{"compound": "all-amorphous HfO2-on-SiO2 stack", "system": "O atom (bonded to 1 H at 0.97 Å and 3 Hf at 2.18 to 2.33 Å; bonded to the added H; 3.2 Å into the amorphous HfO2 from the interface) at interstitial H (charge +1; 4.0 Å into the amorphous HfO2 from the interface) in a stack", "method": "PBEsol ΔSCF on HSE06 geometries", "remark": "atoms' shifts narrowly missed their lab check; one small model of the interface; includes a wider rearrangement of the stack", "O 1s binding energy shift relative to the average inside the defect-free amorphous HfO2 [eV]": 2.00, "initial-state contribution to the O 1s core-level shift relative to the mean line position inside defect-free amorphous HfO2 [eV]": 1.32, "screening contribution to the O 1s binding-energy shift with respect to the average inside the a-HfO2 without the defect [eV]": 0.68}
{"compound": "Al(CH3)F2 adsorbed on Al-terminated NiAl(100)", "method": "r2SCAN+rVV10//rev-vdW-DF2", "remark": "the same calculation in rev-vdW-DF2 missed its lab check on binding energies", "harmonic free energy of adsorption at 10 Pa and 200 °C [eV]": -1.59, "harmonic free energy of adsorption at 10 Pa and 300 °C [eV]": -1.33, "harmonic free energy of adsorption at 10 Pa and 400 °C [eV]": -1.07}
{"compound": "gaseous MgCpCl", "system": "name: chloro(cyclopentadienyl)magnesium", "method": "ωB97X-D3(BJ)", "Mg partial atomic charge (Hirshfeld) [e]": 0.59, "charge on the Cp moiety from Hirshfeld population analysis [e]": -0.21, "Cl partial atomic charge (Hirshfeld) [e]": -0.38}
{"compound": "hydroxylated α-cristobalite SiO2(101) (single silanols, 4.9 OH/nm²)", "system": "band of the bend of OH bonded to Si (the higher in wavenumber of 2 such; one mode per cell) at the reacting site before the step Al-O-H* + Hf(NMe2)4 → Al-O-Hf(NMe2)3* + HNMe2 (earlier: AlMe3 monomer binds at O-H and loses Me as CH4, then H2O replaces the grafted group's Me with OH, releasing CH4 (twice)), cell area 1.6 nm²", "method": "r2SCAN+rVV10", "remark": "such values missed their lab check in r2SCAN+rVV10", "harm. freq. [cm⁻¹]": 1082, "harmonic wavenumber ν̃ of the deuterated analogue (D instead of H) [cm⁻¹]": 801}
{"compound": "splitting of surface-bound WBr5 into adsorbed WBr4 and one bromine adatom on the silicon-terminated (112) face of tetragonal WSi2 precovered with 6.4 chlorine atoms per square nanometer", "system": "surface cell area 1.24 nm²", "method": "harmonic transition-state theory on r2SCAN+rVV10//rev-vdW-DF2", "remark": "the same calculation in rev-vdW-DF2 missed its lab check on clean surfaces' barriers; the surface itself rearranges; the layer rearranges into a higher form than its reference, and a lower one may exist; the layer has a lower arrangement that the search missed; may include a further rebuilding of the surface; may be too fast, as any rise to the separated fragments isn't counted", "log10 kf(200 °C) in s⁻¹": 10.6, "log10 kf(300 °C) in s⁻¹": 10.9, "log10 kf(400 °C) in s⁻¹": 11.1}
{"compound": "amorphous multicomponent oxide with In, Ga and Zn cations in a mole ratio of 1:1:4", "system": "Ga atom (neighbours O at 1.83, 1.85 and 1.87 Å; H at 1.61 Å; nearest metal Zn at 3.02 Å; 1.61 Å from the defect) at an O vacancy holding one H (charge +1; as H on metal; the missing O was bonded to 2 Ga and 2 Zn; nearest metals Ga at 1.8 Å, Ga at 1.9 Å, Zn at 2.5 Å, Zn at 2.7 Å and Zn at 3.3 Å)", "method": "r2SCAN", "remark": "not checked against measurements; a learned potential made the glass; includes a lasting rearrangement of the glass; without the cell's charged background, about 0.2 eV higher per unit of positive charge; with the core hole its sign may differ", "Ga 1s binding energy shift without final-state effects, relative to the Ga average in the defect-free film [eV]": 0.48, "initial-state gallium 1s core-electron binding energy minus that of the same atom without the defect [eV]": 0.30}
{"compound": "h-boron nitride", "space_group": "P63/mmc", "system": "Si(B)-Si(B) complex, at the measured lattice, charge +1, spin 1/2, about C1 symmetry, nucleus: Si with 3 N at 1.69 to 1.71 Å, part of the defect and with the most spin", "method": "DD-PBE0 on HSE06 geometries", "remark": "the isotropic part lacks core polarization", "²⁹Si Fermi contact term [MHz]": -872, "²⁹Si dipolar hyperfine coupling T (A∥ = a_iso + 2T) [MHz]": -62.0}
{"compound": "protonolysis reaction SnCl2(g) + PH3(g) → Sn(PH2)Cl(g) + HCl(g)", "method": "ωB97M-V//ωB97X-D3(BJ)", "Eckart transmission coefficient for the highest-energy transition state at 100 °C": 1, "Eckart transmission coefficient for the highest-energy transition state at 200 °C": 1, "Eckart transmission coefficient for the highest-energy transition state at 300 °C": 1, "Eckart transmission coefficient for the highest-energy transition state at 400 °C": 1}
{"compound": "Ge4Se3S", "space_group": "P-1", "system": "Ga(Ge) defect, ordered alloy, Wyckoff position 2i with 1 S and 2 Se neighbors at an average distance of 2.53 Å", "method": "HSE06", "remark": "a charge may not be stable; not checked against measurements", "transition level ε(0/+) measured from the VBM [eV]": 0.45, "donor ionization energy (0/+) [eV]": 1.01, "acceptor ionization energy (-/0) [eV]": 0.50, "transition level ε(-/0) measured down from the CBM [eV]": 0.96}
{"compound": "4H-SiC (P63mc) with Mn on 1.56% of the Si sites (7.6×10²⁰ cm⁻³)", "system": "periodic array of neutral dopants, site beside 4 C (quasi-cubic), at the undoped r2SCAN lattice, site symmetry 3m, no spin-orbit coupling", "method": "r2SCAN", "remark": "not checked against measurements; another form is close in energy, and other methods may prefer it", "mean energy of the second-lowest minority-spin Mn d level in the conduction band above the valence band edge [eV]": 3.43, "minimum of the second-lowest minority-spin Mn d-derived conduction-band level relative to the valence band maximum [eV]": 3.15, "upper edge of the second-lowest minority-spin Mn d level in the conduction band relative to the VBM [eV]": 3.66, "occupation of the second-lowest resonant Mn d level in the conduction band, spin-minority channel [%]": 0.0, "Mn weight of the second-lowest minority-spin Mn d state in the conduction band [%]": 34}
{"compound": "individual Sb atom on the (100) surface of Ir", "method": "r2SCAN+rVV10", "nearest-neighbour distance to Ir at the preferred adsorption site [Å]": 2.69, "vertical distance above the outermost atom of the clean surface, at the minimum-energy site [Å]": 1.89, "Bader charge at the preferred adsorption site [e]": 0.55, "abs(μ_spin) on the adatom (Hirshfeld, lowest site) [μ_B]": 0.00}
{"compound": "Al(Me-amd)Cl2 adsorbed on Al-terminated θ-CuAl2(001)", "system": "Me-amd: N,N'-dimethylacetamidinate", "method": "optB88-vdW//rev-vdW-DF2", "remark": "the same calculation in rev-vdW-DF2 missed its lab check on binding energies", "harmonic free energy of adsorption at 10 Pa and 300 °C [eV]": 0.01, "harmonic free energy of adsorption at 10 Pa and 400 °C [eV]": 0.36}
{"compound": "TiSi (titanium monosilicide)", "space_group": "Pnma", "system": "Sc diffusion by exchange with a vacancy, substituting for Ti, with an Ti vacancy partner, cell setting b < c < a", "method": "r2SCAN", "QTAIM charge of Sc in the ground-state configuration [e]": 1.43, "m_Sc, lowest-energy state [μ_B]": 0, "relaxation volume in the lowest-energy state [Å^3]": 4.2, "minimum Sc-Si distance in the ground state [Å]": 2.61, "minimum Sc-Ti distance in the ground state [Å]": 3.22}
{"compound": "a-InZnO (In:Zn = 1:5)", "system": "O atom (bonded to 3 Zn; 2.91 Å from the defect) at interstitial H (charge -1; as H on metal; nearest metals Zn at 1.7 Å, Zn at 1.7 Å, Zn at 2.1 Å, Zn at 2.6 Å and In at 3.1 Å)", "method": "r2SCAN", "remark": "not checked against measurements; a learned potential made the glass; usually not the lowest form at this charge; without the cell's charged background, about 0.2 eV higher per unit of positive charge; with the core hole its sign may differ", "O 1s binding energy shift without final-state effects, relative to the O average in the defect-free film [eV]": -0.34, "initial-state oxygen 1s core-electron binding energy minus that of the same atom without the defect [eV]": 0.15}
{"compound": "splitting of surface-bound Si3H8 into adsorbed SiH3SiH2SiH2 and one hydrogen adatom on the silicon-terminated (111) face of NiSi2 precovered with 15.6 nickel atoms per square nanometer", "system": "surface cell area 1.15 nm²", "method": "harmonic transition-state theory on r2SCAN+rVV10//rev-vdW-DF2", "remark": "the same calculation in rev-vdW-DF2 missed its lab check on clean surfaces' barriers; an adsorbate has partly split; it may split as it lands", "log10 kf(200 °C) in s⁻¹": 10.8, "log10 kf(300 °C) in s⁻¹": 11.3, "log10 kf(400 °C) in s⁻¹": 11.6}
{"compound": "Ti3SiC2", "space_group": "P63/mmc", "system": "Ge on Ti's site, the lowest of the inequivalent sites", "method": "RPBE on r2SCAN geometries", "remark": "not checked against measurements", "dissolution energy of Ge with elemental bulk Ge and Ti as reference states [eV]": 4.61}
{"compound": "migration of the Si atom deeper into Al3Ti at its Al-terminated (110) surface", "system": "Si areal density 1.4 nm⁻², from the energetically preferred site in the top 2.15 Å to that 2.15–5 Å below the surface", "method": "r2SCAN+rVV10 on rescaled rev-vdW-DF2 geometries", "remark": "not checked against measurements; metastable, as a structure with a displaced host atom lies over 1 eV lower; a lower minimum on the outer side makes the barrier from there higher; the saddle leads to a state with a displaced host atom; not the effective barrier, as the route passes a lower minimum that would trap the atom", "saddle-point energy relative to the initial site, ZPE not included [eV]": 0.97}
{"compound": "bare alpha-Al2O3 (0001)", "system": "C atom (bonded to H, 2 C and N; one of 2 alike) of intact adsorbed SiH3(NiPr2), surface coverage 0.73 nm⁻²", "method": "r2SCAN ΔSCF on r2SCAN+rVV10 geometries", "remark": "not checked against measurements; at best metastable, as a reacted form is lower", "core-level C 1s binding-energy shift (relative to C bonded to H, N and 2 C in gaseous SiH3(NiPr2)) [eV]": -0.16}
{"compound": "Al4Sb3As", "space_group": "P-43m", "system": "Zn(i) defect, ordered phase of the alloy", "method": "G0W0@r2SCAN + r2SCAN+rVV10 relaxation energies", "remark": "a charge may not be stable; a lower state may be missing; spin-orbit coupling matters here, and is left out; not converged with the cell's size; not checked against measurements", "transition level ε(+/2+) measured from the VBM [eV]": 0.33}
{"compound": "Ga transport along the coincidence interface of Cu(111) with TaN(0001) of WC type, N-terminated", "system": "4:3 coincidence cell, rotation angle 30°, TaN strained by -0.6% and -0.6%", "method": "PBEsol", "remark": "the same calculation in r2SCAN missed its lab check; an idealized interface", "Ea along [-101], with any defect formation energy included [eV]": 1.07, "Ea along [1-21], with any defect formation energy included [eV]": 1.07, "activation energy difference relative to bulk diffusion, along the easiest direction [eV]": -0.90, "difference between grain-boundary and bulk activation energies plus segregation energy (lowest-barrier direction) [eV]": -0.95}
{"compound": "fluorinated wurtzite ZnO(10-10) (F coverage 11.9 nm⁻²)", "system": "Mo atom (in F5Mo; bonded to 5 F, and to O of the surface) of reacted MoF6 (split into F5MoO (with O from the slab, on Zn) and F (on Zn)), surface coverage 0.75 nm⁻²", "method": "r2SCAN+rVV10", "remark": "the surface is metastable, as it has a lower form; other products may be lower", "smallest bonded Mo–F distance [Å]": 1.82, "largest bond length d(Mo–F) [Å]": 2.09, "interatomic distance of the Mo-O bond (adsorbate to substrate) [Å]": 1.66, "height above the topmost non-hydrogen atom of the adsorbate-free surface [Å]": 1.0}
{"compound": "low-density a-InGaZnO4 model with ρ = 4.75 g·cm⁻³", "system": "In atom (neighbours O at 2.06, 2.18 and 2.18 Å; nearest metal Ga at 2.97 Å; 3.76 Å from the defect) with the most spin in its sphere at an O vacancy holding one H (charge 0; as H on metal; the missing O was bonded to 1 In, 1 Ga and 1 Zn; nearest metals In at 2.1 Å, Zn at 2.1 Å, Ga at 3.0 Å, Ga at 3.5 Å and Zn at 3.7 Å)", "method": "r2SCAN", "remark": "a learned potential made the glass; this form is never the stable one in HSE06", "s-channel spin population in the atom's projector augmented-wave sphere [electrons]": 0.224, "p component of the local spin magnetization in the PAW sphere [electrons]": 0.105, "atomic d spin population ρd within the PAW radius [electrons]": -0.003}
{"compound": "HCOOH* → CHOH* + O* on Cp-precovered Mo(321) (2.4 Cp/nm²)", "system": "surface cell area 1.67 nm²", "method": "harmonic transition-state theory on RPBE//rev-vdW-DF2", "remark": "the layer has a lower arrangement that the search missed", "log10 kf(200 °C) in s⁻¹": 10.7, "log10 kf(300 °C) in s⁻¹": 11.1, "log10 kf(400 °C) in s⁻¹": 11.4, "lg(k_rev/s⁻¹) at 300 °C, site-normalised, unit coverages": 0.8}
{"compound": "isolated Co atom dissolved in compacted a-SiO2", "system": "q = +1, cell-to-cell mean", "method": "r2SCAN+rVV10 on r2SCAN geometries", "remark": "not checked against measurements; the glass is a bond-switching model", "overall barrier to travel 10 Å from the most stable position [eV]": 0.72}
{"compound": "gaseous BI", "system": "name: boron monoiodide", "method": "G0W0@ωB97X-D3(BJ)//ωB97X-D3(BJ)", "IE of occupied level 1, numbered from the top with degenerate levels merged [eV]": 9.6, "IE of occupied level 2, numbered from the top with degenerate levels merged [eV]": 11.1, "IE of occupied level 3, numbered from the top with degenerate levels merged [eV]": 15.1}
{"compound": "IrO2", "space_group": "P42/mnm", "system": "Fe migration by the vacancy mechanism, on Ir's site, paired with a vacancy of Ir, rich limits set by the pure elements or spontaneous vacancies, ignoring other compounds", "method": "r2SCAN", "remark": "this method missed its lab check; a saddle isn't fully relaxed; a lower path may be missing; diffusion in real samples may be far faster", "Ea for diffusion, equilibrium cv, Ir-rich [eV]": 8.79, "Ea for diffusion, equilibrium cv, O-rich [eV]": 5.93}
{"compound": "Zr(C2H5)Cp2Cl adsorbed on Al-terminated D023-ZrAl3(110)", "method": "RPBE//rev-vdW-DF2", "remark": "the same calculation in rev-vdW-DF2 missed its lab check", "formation energy referenced to solid Zr and gas-phase CH4, HCl and H2 [eV]": 11.40}
{"compound": "excess carbon atom in a-Ti47N33O20", "system": "single model cell, deepest site, distances to Ti of 2.04, 2.11, 2.12, 2.18, 2.21, 2.24 Å", "method": "r2SCAN", "remark": "a most stable site has a host atom moved to another place, and a lower one may have been missed; a learned potential made the glass", "wavenumber of the lowest of three localised carbon modes in a rigid host [cm⁻¹]": 489, "second-highest of the three vibrational frequencies of C in the frozen host [cm⁻¹]": 569, "ν_max of the three C modes (host fixed) [cm⁻¹]": 677}
{"compound": "Rh(111) (clean surface)", "system": "C atom (in C5H4; bonded to 2 C, and to 3 Rh of the surface) of the adsorbed product of the step C5H5* → C5H4* + H* (earlier: Cp is adsorbed alone), surface coverage 1.01 nm⁻²", "method": "RPBE ΔSCF on r2SCAN+rVV10 geometries", "remark": "not checked against measurements; the product may have lower forms", "core-level C 1s binding-energy shift (relative to C bonded to H and 2 C in gaseous CpH, C-C 1.35 to 1.46 Å, after adding the adsorbate-free surface's work function) [eV]": -1.45}
{"compound": "the reaction MoF3* → MoF2* + F* on Mo/Si-terminated tetragonal MoSi2(110)", "method": "rev-vdW-DF2", "remark": "this method puts whole depositions too far uphill", "ΔEr (each adsorbed species calculated separately) [eV]": 0.12}
{"compound": "Ti54Si36O10 in the amorphous state", "system": "rapidly cooled from the liquid state", "method": "r2SCAN on PBEsol geometries", "remark": "a learned potential made the glass", "density of states at the Fermi energy N(EF) [states/(eV atom)]": 0.63}
{"compound": "cubic Y2O3", "space_group": "Ia-3", "system": "Mn migration by the interstitial mechanism, path: the lowest for long-range travel, charge +3", "method": "PBEsol", "remark": "depends on the cell's size; not checked against measurements", "migration barrier [eV]": 1.06}